Calculated properties

intermetallic Zn12In (I4/mmm) by r2SCAN → indium electric field gradient (V_zz) 5.33 ×10²¹ V/m², In-site field-gradient asymmetry parameter 0.00, In quadrupolar coupling magnitude 99.5 MHz, highest-frequency In NQR line 16.6 MHz